Calculated properties

At the r2SCAN+rVV10 level, Tl2TcCl6 in P-3m1 shows a first-neighbor distance r(Tc–Cl) of 2.36 Å and a first-neighbor distance r(Tl–Cl) of 3.30 Å. At the r2SCAN meta-GGA level, Li$_2$CaSiS$_4$ in I$\bar{4}$2m, No. 121 shows a first-neighbor distance r(Si–S) of 2.13 Å, a first-neighbor distance r(Li–S) of 2.43 Å and a first-neighbor distance r(Ca–S) of 3.04 Å. According to r2SCAN meta-GGA, SrFeRhP$_2$ in I$\bar{4}$m2, No. 119 has a first-neighbor distance r(Fe–P) of 2.30 Å, a first-neighbor distance r(Rh–P) of 2.30 Å and a first-neighbor distance r(Sr–P) of 3.29 Å. According to r2SCAN meta-GGA, Co$_4$Pt in I4/m, No. 87 has a minimum Co–Co interatomic distance of 2.46 Å and a first-neighbor distance r(Co–Pt) of 2.57 Å.